Benchmark for SiO2 (P6322)

Lattice constant c
- calculated, DFT (r2SCAN): 8.565 Å
- calculated, DFT (PBE): 8.629 Å
- calculated, hybrid DFT (HSE06): 8.553 Å
- calculated, DFT (PBEsol): 8.602 Å
- lab: 8.25 Å (tridymite, hexagonal P6322, high-temperature form, exists 350-465 C)
- lab: 8.26 Å (LHP tridymite, high-temperature phase, listed with 400 C)

Lattice constant a
- calculated, DFT (PBEsol): 5.064 Å
- calculated, hybrid DFT (HSE06): 5.079 Å
- calculated, DFT (PBE): 5.11 Å
- calculated, DFT (r2SCAN): 5.036 Å
- lab: 5.05 Å (LHP tridymite, high-temperature phase, listed with 400 C)
- lab: 5.01 Å (β-tridymite (intermediate))